## monoclinic HfO₂ [P2₁/c, monoclinic], lanthanum–tungsten complex (La_Hf–W_Hf), charge 0, spin 1/2, about C1 symmetry, nucleus: O with 3 Hf at 2.09 to 2.39 Å, 1 W at 2.17 Å and 1 O at 2.32 Å, 2.17 Å from the atom with the most spin
PBEsol on HSE06 geometries results
¹⁷O A_iso: -0.07 MHz
anisotropic ¹⁷O hyperfine coupling constant b (A∥ = a + 2b): -3.01 MHz
Voronoi atomic spin population ρ: 0.028 electrons